DFT results

compound	system	functional	remark	C_Q(⁷¹Ga) [MHz]	asymmetry parameter η of the electric field gradient tensor
low-density a-InGaZnO<sub>4</sub> (ρ = 4.75 g/cm³)	Ga atom (bonded to 4 O at 1.83 to 1.97 Å), defect-free quenched configuration #8	r2SCAN meta-GGA	such values missed their lab check; a learned potential made the glass	21.7	0.76